First-principles data

With DFT (r2SCAN), we obtain for a Bi substitutional on Nb in NbSi2 (space group No. 180) (remark: not checked against measurements) a solution energy (against bulk Bi and bulk Nb) of 6.85 eV.

With optB86b-vdW on r²SCAN geometries, we obtain for an Y substitutional on Al in Ni2Al3 (space group No. 164) (most favorable crystallographically distinct site) (remark: not checked against measurements) a solution energy (against bulk Y and bulk Al) of 1.58 eV.

With optB86b-vdW on r²SCAN geometries, we obtain for Rh on Si's site in IrSi (space group Pnma) (remark: not checked against measurements) a solution energy (against bulk Rh and bulk Si) of 3.03 eV.

With RPBE on r²SCAN geometries, we obtain for Y on Al's site in RuAl (space group Pm-3m) (remark: not checked against measurements) a solution energy (against bulk Y and bulk Al) of 1.85 eV.

Calculations on Os at an interstitial site in ZrB2 (space group No. 191) with RPBE on r²SCAN geometries (remark: not checked against measurements; may not be converged with the cell's size; it pushes an atom of B off its site) yield a solution energy (against bulk Os) of 9.07 eV.

With RPBE on r²SCAN geometries, we obtain for a Bi substitutional on Mo in Mo2C (space group No. 60) (chemical potentials bounded by the elemental phases or spontaneous vacancy formation, competing compounds not considered) (remark: not checked against measurements) a solution energy (Mo-rich, Bi from bulk Bi) of 5.28 eV and a solution energy (C-rich, Bi from bulk Bi) of 5.00 eV.

Calculations on a Ni substitutional on Ru in RuTi (space group No. 221) (chemical potentials bounded by the elemental phases or spontaneous vacancy formation, competing compounds not considered) with RPBE on r²SCAN geometries (remark: not checked against measurements) yield a solution energy (Ru-rich, Ni from bulk Ni) of 1.04 eV and a solution energy (Ti-rich, Ni from bulk Ni) of -0.44 eV.

With DFT (r2SCAN), we obtain for one C atom captured by the Si monovacancy in ZrSi2 (space group No. 63) (Si vacancy plus C, lowest of the inequivalent sites, 2 Si in the first shell, vacancy formation energy included, C reference CH4 minus released H2, removed Si relative to pure Si) (remark: not checked against measurements) a solution energy (without zero-point energy) of 3.32 eV and a solution energy (with zero-point energy) of 2.72 eV.

With PBEsol on rescaled r²SCAN geometries, we obtain for one B atom captured by the Ta monovacancy in Ta2C (space group No. 164) (B with 1 C and 4 Ta neighbors, incl. vacancy formation, μ_B from B2H6 with H2 released, μ_Ta from pure Ta) (remark: not checked against measurements) a solution energy (without zero-point energy) of 4.42 eV and a solution energy (with zero-point energy from r2SCAN) of 4.07 eV.

Calculations on a Nb substitutional on Mo in MoP (space group No. 187) with PBEsol on r²SCAN geometries (remark: not checked against measurements) yield a solution energy (against bulk Nb and bulk Mo) of -0.56 eV.

Calculations on one O atom captured by the Nb monovacancy in Nb4N3 (space group No. 139) (the lowest of the inequivalent Nb sites, O next to 5 Nb, host N displaced off the lattice sites, including the vacancy's formation, O taken from H2O with release of H2, removed Nb referred to the pure element) with DFT (r2SCAN) (remark: not checked against measurements) yield a solution energy (without zero-point energy) of 0.06 eV and a solution energy (with zero-point energy) of -0.17 eV.

With DFT (r2SCAN), we obtain for Sb on Ti's site in Ti3SiC2 (space group P63/mmc) (the lowest of the inequivalent sites) (remark: not checked against measurements) a solution energy (against bulk Sb and bulk Ti) of 5.82 eV.

Calculations on a Si substitutional on O in IrO2 (space group No. 136) (chemical potentials bounded by the elemental phases or spontaneous vacancy formation, competing compounds not considered) with DFT (r2SCAN) (remark: not checked against measurements) yield a solution energy (Ir-rich, Si from bulk Si) of 1.75 eV and a solution energy (O-rich, Si from bulk Si) of 3.18 eV.

With RPBE on r²SCAN geometries, we obtain for a Rh substitutional on Ni in NiSi (space group No. 62) (remark: not checked against measurements) a solution energy (against bulk Rh and bulk Ni) of -0.64 eV.

With r²SCAN on r²SCAN+rVV10 geometries, we obtain for one triplet O2 molecule in amorphous TiO2 network (deepest energy well in a single cell, centered 2.29 Å from the closest atom of the undisturbed matrix, with a closest O–O contact of 2.48 Å) (remark: not checked against measurements; a learned potential made the glass; bonds of the glass change; the search can miss sites where the gas takes an electron or reacts) a solution energy (from the free gas, negative if bound) of 1.25 eV.

With RPBE on r²SCAN geometries, we obtain for an In substitutional on Al in AuAl2 (space group No. 225) (chemical potentials bounded by the elemental phases or spontaneous vacancy formation, competing compounds not considered) (remark: not checked against measurements) a solution energy (Au-rich, In from bulk In) of 0.07 eV and a solution energy (Al-rich, In from bulk In) of 0.70 eV.

With RPBE on rescaled r²SCAN geometries, we obtain for S at an interstitial site in VSi2 (space group No. 180) (energetically preferred site, S with 4 Si and 4 V neighbors, H2S as the S source, H2 released) (remark: not checked against measurements) a solution energy (without zero-point energy) of 5.61 eV and a solution energy (with zero-point energy from r2SCAN) of 5.54 eV.

With r²SCAN+rVV10 on r²SCAN geometries, we obtain for an added Fe atom in a-SiCN:H (H content 39 at.%) (charge state 0, averaged over the lowest-energy site in each cell) (remark: not checked against measurements; the glass is a bond-switching model) a solution energy (against bulk Fe) of 2.03 eV and a solution energy (against a free Fe atom) of -2.86 eV.

Calculations on a Cd substitutional on Ni in NiAl (space group No. 221) (chemical potentials bounded by the elemental phases or spontaneous vacancy formation, competing compounds not considered) with optB86b-vdW on r²SCAN geometries (remark: not checked against measurements) yield a solution energy (Ni-rich, Cd from bulk Cd) of 2.65 eV and a solution energy (Al-rich, Cd from bulk Cd) of 1.59 eV.

With PBEsol on r²SCAN geometries, we obtain for an Al substitutional on B in HfB2 (space group No. 191) (chemical potentials bounded by the elemental phases or spontaneous vacancy formation, competing compounds not considered) (remark: not checked against measurements; may not be converged with the cell's size) a solution energy (Hf-rich, Al from bulk Al) of 2.34 eV and a solution energy (B-rich, Al from bulk Al) of 3.96 eV.

With PBEsol on rescaled r²SCAN geometries, we obtain for one I atom captured by the Ti monovacancy in TiSi2 (space group No. 70) (I coordinated by 4 Ti and 10 Si, one Si displaced from its site onto the Ti sublattice, vacancy formation energy included, I from HI with H2 as by-product, removed Ti referenced to elemental Ti) (remark: not checked against measurements) a solution energy (without zero-point energy) of 5.90 eV and a solution energy (with zero-point energy from r2SCAN) of 5.92 eV.

With r²SCAN on rescaled RPBE geometries, we obtain for Cl at an interstitial site in Fe (space group No. 229) (ferromagnetic, energetically preferred site, dissolution of Cl from HCl with H2 liberated) (remark: not checked against measurements; the small cell strains the interstitial, raising its energy; this functional tends to overestimate metals' moments) a solution energy (without zero-point energy) of 4.73 eV and a solution energy (with zero-point energy from RPBE) of 4.74 eV.

With DFT (r2SCAN), we obtain for an extra Ge atom in amorphous Ta40W35Si25 (relaxed from the largest voids, mean over sites) (remark: not checked against measurements; a learned potential made the glass; an estimate, as the glass settled further at some sites; the glass settled further at some sites) a solution energy (against bulk Ge) of 0.78 eV.

With HSE06 on r²SCAN geometries, we obtain for an extra Ge atom in amorphous Zr2Al2O7 (charge +4, Fermi level at mid-gap, mean over cells' lowest sites) (remark: not checked against measurements; a learned potential made the glass) a solution energy (against a free Ge atom) of -3.33 eV.